{"formula": "AlAsGaSb (112̄0)", "sg": "R3m", "case": "6.3 Å thick film", "xc": "r2SCAN+D4", "surface energy γ [J/m2]": 0.8}
{"formula": "Cu3Nb2O8", "sg": "P-1", "case": "(001) surface, 17.3 Å film", "xc": "GGA-PBEsol", "remark": "not the ground state", "surface energy γ [J/m2]": 0.9}
{"formula": "L10 FeNi", "sg": "P4/mmm", "case": "(110) surface, 3.5 Å film", "xc": "GGA-PBEsol", "surface energy γ [J/m2]": 2.7}
{"formula": "Mo₄TaW (1 0 0)", "sg": "Cmmm", "case": "6.7 Å thick film", "xc": "EAM (force field)", "surface energy γ [J/m2]": 2.3}
{"formula": "Cu₄Ni₅ (0 0 1)", "sg": "I4/mmm", "case": "3.5 Å thick film", "xc": "MEAM (force field)", "surface energy γ [J/m2]": 1.6}
{"formula": "BaMg2As2", "sg": "I4/mmm", "case": "(100) surface, 17.2 Å film", "xc": "PET-OMat-S (machine-learned potential)", "surface energy γ [J/m2]": 0.8}
{"formula": "HLa₂LiO₃ (0 1 0)", "sg": "Immm", "case": "7.5 Å thick film", "xc": "MACE-MPA-0 (machine-learned potential)", "surface energy γ [J/m2]": 0.8}
{"formula": "TmAuSn", "sg": "F-43m", "case": "(110) surface, 4.7 Å film", "xc": "MACE-MPA-0 (machine-learned potential)", "surface energy γ [J/m2]": 1.0}
{"formula": "Co₅Ga₆Ni (0 1 0)", "sg": "Cmmm", "case": "18.1 Å thick film", "xc": "PET-OMat-S (machine-learned potential)", "surface energy γ [J/m2]": 1.2}
{"formula": "Pd₂SSe₂Te (1 0 0)", "sg": "P2₁", "case": "12.2 Å thick film", "xc": "rev-vdW-DF2", "remark": "doubtful: it includes the strain energy of another functional's geometry", "surface energy γ [J/m2]": 0.6}
{"formula": "Ba₂Li₂S₅Zr (0 1 0)", "sg": "C2/m", "case": "6.0 Å thick film", "xc": "GGA-PBEsol", "surface energy γ [J/m2]": 0.8}
{"formula": "AsBr₆Fr₂Na (1 1 0)", "sg": "Fm3̄m", "case": "7.8 Å thick film", "xc": "HSE", "surface energy γ [J/m2]": 0.1}
{"formula": "Fr4RbBr5", "sg": "Immm", "case": "(100) surface, 10.2 Å film", "xc": "PET-MAD-S 1.6+D3(BJ) (machine-learned potential)", "surface energy γ [J/m2]": 0.2}
{"formula": "KMoPO5Cl", "sg": "P4/nmm", "case": "(100) surface, 6.4 Å film", "xc": "r²SCAN", "surface energy γ [J/m2]": 0.2}
{"formula": "Al₄Pd₅Ta (1 0 1)", "sg": "P4/mmm", "case": "5.8 Å thick film", "xc": "r²SCAN", "surface energy γ [J/m2]": 1.9}
{"formula": "Co₂Se₂Tl (1 0 1)", "sg": "I4/mmm", "case": "3.6 Å thick film", "xc": "DFT-LDA", "remark": "doubtful: it includes the strain energy of another functional's geometry", "surface energy γ [J/m2]": 0.8}
{"formula": "Au₂GaMg₃Y₃ (101̄0)", "sg": "P6̄2m", "case": "19.7 Å thick film", "xc": "MACE-MPA-0 (machine-learned potential)", "surface energy γ [J/m2]": 1.0}
{"formula": "Mo₄Ta₅V (1 1 0)", "sg": "P4/mmm", "case": "6.8 Å thick film", "xc": "HSE", "remark": "doubtful: it includes the strain energy of another functional's geometry", "surface energy γ [J/m2]": 3.0}
{"formula": "Cd₂HgSSe₂ (1 0 0)", "sg": "Cmc2₁", "case": "12.8 Å thick film", "xc": "MS1", "remark": "doubtful: it includes the strain energy of another functional's geometry", "surface energy γ [J/m2]": 0.2}
{"formula": "Cr₄N (0 1 0)", "sg": "Fdd2", "case": "9.2 Å thick film", "xc": "DFT-LDA", "remark": "doubtful: it includes the strain energy of another functional's geometry", "surface energy γ [J/m2]": 3.2}
{"formula": "ZrTi5", "sg": "P-62m", "case": "(10-10) surface, 8.9 Å film", "xc": "GGA-PBEsol", "surface energy γ [J/m2]": 2.2}
{"formula": "As₂Ga₄NP (1 0 0)", "sg": "I4̄2m", "case": "10.6 Å thick film", "xc": "PET-OMat-S (machine-learned potential)", "surface energy γ [J/m2]": 1.0}
{"formula": "CaAuBi", "sg": "F-43m", "case": "(110) surface, 19.4 Å film", "xc": "HSE", "remark": "doubtful: it includes the strain energy of another functional's geometry", "surface energy γ [J/m2]": 0.7}
{"formula": "AlTaY (1 0 0)", "sg": "P4/nmm", "case": "6.1 Å thick film", "xc": "r²SCAN", "surface energy γ [J/m2]": 1.8}
{"formula": "Cl₆Cs₂KRh (1 1 0)", "sg": "Fm3̄m", "case": "14.9 Å thick film", "xc": "DFT-LDA", "remark": "doubtful: it includes the strain energy of another functional's geometry", "surface energy γ [J/m2]": 0.2}
{"formula": "Pt2AuGa2", "sg": "P4/mbm", "case": "(100) surface, 11.1 Å film", "xc": "r2SCAN+D3(BJ)-ATM", "surface energy γ [J/m2]": 1.5}
{"formula": "Ir₃Pt (1 0 0)", "sg": "I4/mmm", "case": "3.8 Å thick film", "xc": "r2SCAN+SOC", "remark": "doubtful: it includes the strain energy of another functional's geometry", "surface energy γ [J/m2]": 2.7}
{"formula": "InNZr₂ (112̄0)", "sg": "R3̄m", "case": "4.9 Å thick film", "xc": "HSE12s", "remark": "doubtful: it includes the strain energy of another functional's geometry", "surface energy γ [J/m2]": 1.7}
{"formula": "AuNb (1 1 0)", "sg": "P4/mmm", "case": "10.0 Å thick film", "xc": "GGA-PBEsol", "surface energy γ [J/m2]": 2.0}
{"formula": "CsRbY2Se4", "sg": "P-6m2", "case": "(11-20) surface, 10.4 Å film", "xc": "r²SCAN", "surface energy γ [J/m2]": 0.6}
{"formula": "AuCaInMg (1 1 0)", "sg": "Cmc2₁", "case": "8.2 Å thick film", "xc": "DFT-LDA", "remark": "doubtful: it includes the strain energy of another functional's geometry", "surface energy γ [J/m2]": 1.2}
{"formula": "Mo₃Nb₄V₂ (101̄0)", "sg": "P3̄m1", "case": "11.6 Å thick film", "xc": "HISS", "remark": "doubtful: it includes the strain energy of another functional's geometry", "surface energy γ [J/m2]": 3.0}